DFT results

r²SCAN gives the CoDyMg (010) surface (Cmcm) a workfunction of 3.66 eV.
r²SCAN gives Nd3TlN (Pm-3m) a heat of formation of -0.98 eV atom⁻¹.
r²SCAN predicts that BaB4S7 (Pmn21) has a V/N of 16.8 Å³ per atom.
r²SCAN gives the Fe₃GeMn₂ (101̄1) surface (P6₃/mmc) a workfunction of 3.89 eV.
HSEsol predicts that Ag4Zn7In4SnTe16 (I-4) has a theoretical density of 5.83 g/cm^3 and an energy above the convex hull of competing phases of 47 meV/atom.
r²SCAN+U gives strontium cobalt tungstate (P2₁/c) a theoretical density of 6.83 g/cm^3 and an energy above the convex hull of competing phases of -39 meV/atom.
r²SCAN gives HfPtZn₂ (Fm3̄m) a heat of formation of -0.51 eV atom⁻¹.
r²SCAN predicts that γ-trititanium pentoxide has a heat of formation of -3.23 eV atom⁻¹. Measurements on Ti3O5 (α) find a formation enthalpy of -2459.1 kJ/mol, or -3.1859 eV/atom (single crystal, 298.15 K).
r²SCAN+rVV10, against HSE06's band edges gives Sn on As's site in AsS2 (P21) a donor CTL below the CB minimum of 1.67 eV, an acceptor ionization energy of 0.76 eV and a depth of the deepest CTL from the closest band edge of 0.76 eV.
RPBE predicts that BiGa₂Te (P3̄m1) (remark: on (0001)) has an E_pzc from RPBE of -0.58 V and a double-layer capacitance (RPBE) of 9.4 μF/cm².
r²SCAN+U gives O₅ScTi₂ (Cc) a net magnetic moment μ of 0.12 Bohr magnetons per atom.
HSE predicts that Bi15ScNb16O64 (P1) has a calculated SOC-corrected band gap of 3.67 eV.
GGA-PBEsol predicts that BiSbSiZn (R3m) has a calculated band gap of 0.00 eV.
r²SCAN+rVV10 gives AsNbO₅ (P4/n) a V/N of 12.3 Å³ per atom.
r²SCAN gives BaLa₄O₈Sr (Pmc2₁) a V/N of 17.3 Å³ per atom.
r²SCAN gives HfPd9Sn2 (P4/mmm) a net magnetic moment μ of 0.00 Bohr magnetons per atom.
r²SCAN+U gives a neutral V vacancy in Mg4VO5 (I4/m) (V-rich) a formation energy E_f of 1.06 eV.
RPBE gives the FeNiSi (101) surface (Pnma) (slab: large) a RPBE-calculated chlorine adsorption energy ΔE_Cl* of -1.03 eV, an energy of adsorption of OH (GGA-RPBE) of -0.09 eV and a ΔE(*Cl) − ΔE(*OH) (GGA-RPBE) of -0.938 eV.
r²SCAN gives MgPd₇Si₂ (I4/mmm) an elastic shear modulus of 57 GPa and a Young's modulus (Y) of 152 GPa.
r²SCAN+rVV10 predicts that Sc3PN (Cmcm) has a bulk modulus K of 130 GPa.
r²SCAN+rVV10 predicts that KS₃Tl (Cmc2₁) has a heat of formation of -0.63 eV atom⁻¹.
r²SCAN gives the (11-20) surface of SrNi3Ge2 (P63/mmc) (no spin) an E_surf of 1.30 J/m2.
r²SCAN predicts that Ce₄Ni₃Pt (Pmm2) has a heat of formation of -0.48 eV atom⁻¹.
r²SCAN+rVV10 gives Ge₃Na₂Zn (Cm) a V/N of 19.8 Å³ per atom.
r²SCAN+rVV10 predicts that the Ag₂GeHgSTe₃ (201̄) surface (Cm) has an E_surf of 0.41 J/m2.
r²SCAN predicts that the (310) surface of Mn5Co3 (Im-3m) has an E_surf of 2.29 J/m2.
r²SCAN+rVV10 predicts that MgCdTe2 (R3m) has an elastic shear modulus of 13 GPa and a Young's modulus (Y) of 36 GPa.
r²SCAN predicts that Clᵢ in pyrochlore gadolinium ruthenate has a net spin moment change of the simulation cell after inserting one chlorine atom of 1 μ_B.
r²SCAN gives Cu₂GaSc₃ (P3̄m1) a V/N of 17.6 Å³ per atom.
r²SCAN predicts that HHf₂Sb₂ (C2/m) has a theoretical density of 10.57 g/cm^3, an energy above the convex hull of competing phases of 2 meV/atom, an E_coh per atom of 4.64 eV atom⁻¹ and a density of states at the Fermi level of 0.32 per eV per atom.
r²SCANh gives Ge₇O₄₀Sr₂₄Ti (Imm2) a heat of formation of -2.83 eV atom⁻¹.
r²SCAN+rVV10 predicts that CdMgS₄Zn₂ (I4̄) has an electron density-of-states effective mass of 0.21 m0, a DOS effective mass m_d* for holes of 2.28 m0, a minimum energy separation to the next conduction band for states near the CBM of 1.11 eV, an effective electron mass m_n* in the direction of lowest mass of 0.22 m0, a largest principal value of the conduction-band effective mass tensor of 0.23 m0 and a magnitude of the exchange splitting of the conduction band edge of 0.00 eV.